Formula & Space group & Case & Functional & Remark & Result \\
\hline
Ca$_{2}$MgS$_{3}$ & P$\bar{3}$m1 & - & PBEsol & - & static permittivity 12.8 \\
Hf$_{2}$AlGe$_{2}$ & C2/m & - & PBEsol & - & volume 17.4 Å³ per atom \\
NiF3 & R-3c & on the lattice of PdF3 & TPSS & - & density of states within about 0.2 eV of the Fermi level 0.185 states/eV per atom; largest spin moment on one atom 0.903 μB \\
Cu$_{2}$ZnSnS$_{4}$ & I$\bar{4}$ & - & revPBE0 & - & calculated band gap 2.02 eV \\
Mg$_{2}$ZnCdPt$_{2}$O$_{8}$ & Imm2 & uniaxially strained by -0.5% along [010] & r²SCAN & without LO-TO splitting & top optical phonon 688 cm⁻¹ \\
VRu$_{2}$Si & Fm$\bar{3}$m & pressurized to 7.5 GPa & WC & not the ground state & density of states within about 0.2 eV of the Fermi level 0.782 states/eV per atom; mean Fermi velocity 2.122 10⁵ m/s; spin polarisation near the Fermi level 71.48 %; largest spin moment on one atom 0.751 μB \\
AgZnF$_{3}$ fluoroperovskite & - & with the lattice vectors of KZnF$_{3}$ & PBEsol & - & calculated band gap 1.42 eV \\
CdTl4Sb4Te & R3m & on the lattice of CdTl4Sb4Se & PBEsol & - & calculated band gap 0.00 eV \\